Computed values

We ran PBE+D3(BJ) on an ultrathin sheet of Sb2SeTe2 (space group R3m) (1 monolayer) (remark: doubtful) and found that its electron affinity is 4.57 eV.

We ran HSE06@PBE on the (010) surface of RbAlO2 (space group Pna21) (11.9 Å film) and found that its electron affinity is 1.46 eV.

When the (10-10) surface of PbS (space group P63mc) (7.1 Å film) is calculated with HSE06, the electron affinity is 3.92 eV. Experiment gives PbS (Fm-3m) an electron affinity of 4.6 eV (300 K).

When a sheet of HfSn4S10 (space group C2/m) (2 layers) is calculated with r2SCAN+rVV10 (remark: doubtful: the k-mesh, or the interpolation on it, may be too coarse), the electron affinity is 5.58 eV.